According to rev-vdW-DF2//PBE0-D3(BJ), the gas-phase reaction Hf(CH3O)(MeCp)2(CH3) → Hf(CH3O)(MeCp)(CH3) + MeCp (remark: not checked against measurements) has an enthalpy of reaction at 298 K of 369.2 kJ mol⁻¹.

At the ωB97M(2)//PBE0-D3(BJ) level, the gas-phase reaction InBr3 + HF → InFBr2 + HBr (remark: not checked against measurements) shows an enthalpy of reaction at 298 K of 73.3 kJ mol⁻¹.

At the ωB97M-V//PBE0-D3(BJ) level, the gas-phase reaction Si(OMe)3(OtBu) → Si(OH)(OMe)3 + Me2C=CH2 (remark: not checked against measurements) shows an enthalpy of reaction at 298 K of 64.8 kJ mol⁻¹, a ΔrG (298 K, 1 bar) of 8 kJ mol⁻¹, a ΔrG (500 K, 1 bar) of -33 kJ mol⁻¹ and a ΔrG (700 K, 1 bar) of -74 kJ mol⁻¹.

According to r2SCAN+rVV10//PBE0-D3(BJ), the gas-phase reaction Al(hfac)I2 → AlI2 + hfac (hfac: hexafluoroacetylacetonate) (remark: not checked against measurements) has an enthalpy of reaction at 298 K of 540.0 kJ mol⁻¹.

At the r2SCAN-D4//PBE0-D3(BJ) level, the gas-phase reaction In(acac)3 + NH3 → In(NH2)(acac)2 + Hacac (acac: acetylacetonato) (remark: not checked against measurements) shows an enthalpy of reaction at 298 K of 107.3 kJ mol⁻¹.

According to PBE0-D3(BJ), the gas-phase reaction RuOF3 → RuOF2 + F (remark: not checked against measurements; a ground state's spin is unsure) has an enthalpy of reaction at 298 K of 298.4 kJ mol⁻¹ and a ΔS_reaction (T = 298 K, P = 1 bar) of 119 J/(mol K).

According to r2SCAN-D4//ωB97X-D3(BJ), the gas-phase reaction Ru(C2H5)Cp(CO) + HOSiH2OSiH2OH → RuH(OSiH2OSiH2OH)(C2H5)Cp(CO) (second reactant: a molecular model of a pair of neighbouring silanols; surface modeled: silica) (remark: not checked against measurements; a species has a lower, rearranged form) has a ΔH_rxn at 298 K of 2.5 kJ mol⁻¹.

At the PBE0-D3(BJ) level, the gas-phase reaction Rh(EtCp)(chd) → Rh(chd) + EtCp (chd: 1,3-cyclohexadiene) (remark: not checked against measurements; a structure keeps a stray imaginary mode) shows an enthalpy of reaction at 298 K of 433.9 kJ mol⁻¹ and a ΔS_reaction (T = 298 K, P = 1 bar) of 223 J/(mol K).

According to ωB97M-V//PBE0-D3(BJ), the gas-phase reaction Sb(iPr)3 → SbH(iPr)2 + propene (remark: not checked against measurements) has an enthalpy of reaction at 298 K of 91.1 kJ mol⁻¹, a ΔrG (298 K, 1 bar) of 36 kJ mol⁻¹, a ΔrG (500 K, 1 bar) of -2 kJ mol⁻¹ and a ΔrG (700 K, 1 bar) of -39 kJ mol⁻¹.

At the PBE0-D3(BJ) level, the gas-phase reaction Ge2H6 → GeH(GeH3) + H2 (remark: not checked against measurements) shows an enthalpy of reaction at 298 K of 165.3 kJ mol⁻¹ and an entropy of reaction, ΔS_rxn (T = 298 K, P = 1 bar) of 142 J/(mol K).

At the ωB97M-V//PBE0-D3(BJ) level, the gas-phase reaction SiEt(NMe2)3 → SiH(NMe2)3 + C2H4 (remark: not checked against measurements) shows an enthalpy of reaction at 298 K of 130.1 kJ mol⁻¹, a ΔrG (298 K, 1 bar) of 83 kJ mol⁻¹, a ΔrG (500 K, 1 bar) of 51 kJ mol⁻¹ and a ΔrG (700 K, 1 bar) of 19 kJ mol⁻¹.

According to ωB97M(2)//PBE0-D3(BJ), the gas-phase reaction TeEt2 + NH3 → TeEt(NH2) + C2H6 (remark: not checked against measurements) has an enthalpy of reaction at 298 K of 18.4 kJ mol⁻¹.